Calculated properties

* GaN, V_{Ga}-F_{N} pair, charge +2, spin 3/2, about Cs symmetry, nucleus: Ga with 4 N at 1.93 to 1.94 Å, 1.93 Å from the atom with the most spin, mean of 2 alike, the higher in isotropic coupling's size of 2 such: HSE06 (remark: a state with opposed spins is lower; the ground state is unsure; the isotropic part lacks core polarization) ⁶⁹Ga isotropic hyperfine coupling -36.2 MHz, axial hyperfine coupling constant b of ⁶⁹Ga (with A∥ = a + 2b) -0.40 MHz